{"formula": "monoclinic ZrO2, space group P21/c, doped with samarium (12.5% of cation sites) and containing 3.12% compensating oxygen vacancies", "case": "zero pressure, one Zr28Sm4O62 SQS", "xc": "DFT-r2SCAN", "remark": "not checked against measurements", "shortest pseudocubic lattice parameter [angstrom]": 5.209, "middle pseudocubic lattice parameter [angstrom]": 5.261, "longest pseudocubic lattice constant [angstrom]": 5.366}